Calculated properties

formula	case	method	remark	result
α-cristobalite SiO2(101) surface with 4.9 single silanol groups per nm²	band of the torsion of OH bonded to Si (one mode per cell) at the reacting site before the step O-HfCl3* + HCOOH → O-HfCl2(O2CH)* + HCl (earlier: HfCl4 binds at O-H and loses Cl as HCl), simulation cell of 1.6 nm²	rev-vdW-DF2	not checked against measurements	infrared intensity (per cell, field normal to the surface) 2.9 km/mol
gaseous NbF5(PMe3)	name: pentafluoro(trimethylphosphine)niobium	binary-encounter-Bethe (BEB) theory on Hartree-Fock orbitals with an ωB97M-V threshold	not checked against measurements	electron-impact ionization rate coefficient (Maxwellian electrons, kT = 2 eV) 1.5e-16 m³/s; electron-impact ionization rate coefficient (Maxwellian electrons, kT = 3 eV) 1.5e-15 m³/s; electron-impact ionization rate coefficient (Maxwellian electrons, kT = 5 eV) 1.3e-14 m³/s; electron-impact ionization rate coefficient (Maxwellian electrons, kT = 10 eV) 9e-14 m³/s
rutile TiO2 with 1 Mg for Ti and 1 O vacancy in 8 formula units	lowest arrangement found, (110) film clamped to the lattice of MoO2, space group P1, the ideal rutile cell's axes a ≤ b	r2SCAN+rVV10	not checked against measurements; for one orientation of the dopants; the film keeps a shear from its dopants' order	lattice constant a 4.775 Å; lattice constant b 4.786 Å; lattice constant c 2.781 Å
clean monoclinic HfO2(001)	ordered monolayer of the phosphonic acid C7H9O3P (R-PO(OH)2 → RPO3H* + H*, R = benzyl, H* on a surface anion), areal density 2.53 nm⁻², 2-molecule supercell	optB88-vdW on rev-vdW-DF2 geometries	this kind of calculation missed its lab check; such changes were mostly too negative; the surface may rebuild to a lower form; protons moved, so the layer isn't quite the equation's product; includes a rearrangement of the surface	change in work function on coating (the step in the vacuum level, with no band bending) -1.85 eV